Calculated properties

| compound | space group | method | softest optical mode frequency at q = 0 (negative if unstable) [cm^-1] |
|---|---|---|---|
| ordered In0.5Ga0.5Sb | P3m1, No. 156 | DFT (PBEsol) | 31.87 |